{"compound": "BaWO3F2", "space_group": "Pmn21", "method": "hybrid DFT (HSE06)", "net moment [μB per atom]": 0.00}
{"compound": "HfAlAs", "space_group": "P4/nmm", "method": "DFT (PBEsol)", "net moment [μB per atom]": 0.00}
{"compound": "LiBeP", "space_group": "P63mc", "method": "HSE06+D3", "net moment [μB per atom]": 0.00}
{"compound": "PbYBiZrO6", "space_group": "R3", "method": "r2SCAN+rVV10", "net moment [μB per atom]": 0.00}
{"compound": "VRe2B", "space_group": "Cmcm", "method": "DFT (r2SCAN)", "net moment [μB per atom]": 0.00}
{"compound": "RbMo2O4", "space_group": "P1", "method": "DFT (r2SCAN)", "net moment [μB per atom]": 0.00}
{"compound": "Y3S3Cl", "space_group": "Pm-3m", "method": "DFT (r2SCAN)", "net moment [μB per atom]": 0.00}
{"compound": "LiSrCuSiS4", "space_group": "Pc", "method": "DFT (r2SCAN)", "net moment [μB per atom]": 0.00}
{"compound": "La4Ti3O12", "space_group": "R-3", "method": "DFT (PBEsol)", "net moment [μB per atom]": 0.00}
{"compound": "LiLaMg2", "space_group": "Fm-3m", "method": "DFT (r2SCAN)", "net moment [μB per atom]": 0.00}
{"compound": "InAlTe2ICl", "space_group": "P3m1", "method": "r2SCAN+rVV10", "net moment [μB per atom]": 0.00}
{"compound": "Tl2AgBrCl2", "space_group": "Pnma", "method": "DFT (r2SCAN)", "net moment [μB per atom]": 0.00}
{"compound": "GeF4", "space_group": "I4/mmm", "method": "optB86b-vdW", "net moment [μB per atom]": 0.00}
{"compound": "Y2Mo3O12", "space_group": "C2/c", "method": "DFT (r2SCAN)", "net moment [μB per atom]": 0.00}
{"compound": "Li2VO3", "space_group": "C2/c", "method": "r2SCAN+U", "remark": "the magnetic order is undecided", "net moment [μB per atom]": 0.17}
{"compound": "Ni6Si2B", "space_group": "P-62m", "method": "DFT (PBEsol)", "net moment [μB per atom]": 0.00}